| formula | symmetry | system | theory | remark | valence band maximum below the vacuum level [eV] | measured |
|---|---|---|---|---|---|---|
| Ba3Fe2WO9 | P63mc | (10-10) surface, ending in BaO (out of Ba2FeWO2) over 2 O, BaFeWO (out of Ba2FeWO2) and 4 O, from the bulk band edges | HSE06 | - | 5.22 | - |
| tetragonal Ba$_{2}$Cu$_{2}$CoO$_{2}$S$_{2}$(101) surface | I4/mmm, No. 139 | terminated by half a layer of Ba, with O beneath, from the bulk band edges | r2SCAN | - | 1.97 | - |
| tetragonal MgHfN$_{2}$(001) surface | I4$_{1}$/amd, No. 141 | N-terminated, with MgHf beneath, from the bulk band edges | r2SCAN | - | 4.43 | - |
| triclinic Ho$_{2}$Zn(SO$_{4}$)$_{2}$(TeO$_{3}$)$_{2}$(001) surface | P$\bar{1}$, No. 2 | terminated by half a layer of Zn, with O beneath, from the bulk band edges | r2SCAN | 4f levels left out | 6.52 | - |
| monoclinic KHgSbS$_{3}$(11$\bar{3}$) surface | C2/c, No. 15 | terminated by half a layer of K, with S beneath, from the bulk band edges | r²SCAN+rVV10 | - | 4.89 | - |
| tetragonal Mg$_{2}$CoH$_{5}$(100) surface | - | terminated by 2 H, with Mg$_{2}$CoH beneath, from the bulk band edges | r2SCAN | - | 3.89 | - |
| rhombohedral Rb$_{2}$LiGaF$_{6}$(0001) surface | R$\bar{3}$m, No. 166 | terminated by half a layer of Li, with RbF$_{3}$ beneath, from the bulk band edges | r2SCAN | - | 6.86 | - |
| skutterudite Co$_{2}$Ge$_{3}$S$_{3}$(01$\bar{1}$2) surface | - | Ge$_{2}$S$_{2}$-terminated, with Co$_{2}$GeS beneath, from the bulk band edges | r2SCAN | - | 4.84 | - |
| LaZnAsO | R-3m | (0001) surface, ending in Zn over As, from the bulk band edges | HSE06 | - | 4.70 | - |
| orthorhombic ordered MgSe$_{0.75}$S$_{0.25}$(110) surface | Pmn2$_{1}$, No. 31 | MgSe-terminated, with MgSe and MgSe beneath, from the bulk band edges | r²SCAN+rVV10 | - | 6.61 | - |
| monoclinic Tm(OH)$_{2}$Cl(10$\bar{1}$) surface | P2$_{1}$/m, No. 11 | terminated by Cl (out of OCl), with Tm, O (out of OCl) and H beneath, from the bulk band edges | HSE06 | 4f levels left out | 9.50 | - |
| TaVO4 | P21/c | (10-1) surface, ending in 2 O over TaV, from the bulk band edges | r²SCAN+U | - | 6.46 | - |
| α-SnS(011) surface | - | S-terminated, with Sn beneath, from the bulk band edges | r²SCAN+rVV10 | - | 4.91 | SnS (Pnma): ionisation energy = 4.71 eV (single crystal, 300 K, XPS) |
| orthorhombic Ga$_{2}$SnO$_{4}$(010) surface | Ama2, No. 40 | terminated by half a layer of O, with Sn beneath, from the bulk band edges | HSE06 | - | 7.56 | - |
| monoclinic C$_{10}$H$_{12}$MnN$_{2}$O$_{6}$(010) surface | C2/c, No. 15 | terminated by 2 H (out of O$_{2}$H$_{2}$), with 2 O (out of O$_{2}$H$_{2}$) and 2 H beneath, from the bulk band edges | HSE06 | - | 6.52 | - |
| LiYW2O8 | P2/c | (011) surface, ending in half a plane of Li2O2 over O, from the bulk band edges | HSE06 | - | 8.77 | - |
| La2S3 | Pnma | (201) surface, ending in half a plane of S over S (out of LaS), half a plane of La, La (out of LaS), half a plane of S and S, from the bulk band edges | r²SCAN+rVV10 | - | 5.27 | - |
| orthorhombic Ba$_{2}$BiAlS$_{5}$(010) surface | Cmc2$_{1}$, No. 36 | S-terminated, with Bi beneath, from the bulk band edges | HSE06 | - | 5.86 | - |
| CdSe | P63mc | (11-20) surface, ending in CdSe over CdSe, from the bulk band edges | HSE06 | - | 6.28 | CdSe (phase not stated): ionisation energy = 6.62 eV (photothreshold) |
| KCdGeAs2 | #2 | (100)-oriented surface, top layer K, then K and 2 As, from the bulk band edges | HSE06 | - | 2.91 | - |
| orthorhombic CuMnCrO$_{4}$(011) surface | Imma, No. 74 | Cu-terminated, with 3 O beneath, from the bulk band edges | HSE06 | - | 6.98 | - |
| tetragonal BaCrF$_{4}$(100) surface | I4/mcm, No. 140 | terminated by 2 F, with BaCr beneath, from the bulk band edges | HSE06 | - | 5.82 | - |
| tetragonal HfSiO$_{4}$(101) surface | I4$_{1}$/amd, No. 141 | Hf-terminated, with 2 O beneath, from the bulk band edges | r2SCAN | - | 6.47 | - |
| trigonal BiScWO$_{6}$(0001) surface | P$\bar{3}$1c, No. 163 | terminated by half a layer of Bi, with 3 O beneath, from the bulk band edges | HSE06 | - | 5.44 | - |